Calculated properties

A Hf atom (bonded to 7 O at 2.04 to 2.29 Å; bonded to the added O; 3.1 Å into the amorphous HfO2 from the interface) at interstitial O (charge -2; 1.1 Å into the amorphous HfO2 from the interface) in a stack of amorphous HfO2/amorphous SiO2 heterostructure was studied in r2SCAN ΔSCF on HSE06 geometries (remark: atoms' shifts narrowly missed their lab check; one small model of the interface; the frozen core made Hf's shifts 21% too large in test molecules), where its Hf 4f core-level shift with respect to the mean binding energy in the interior of a-HfO2 without the defect equals -0.19 eV.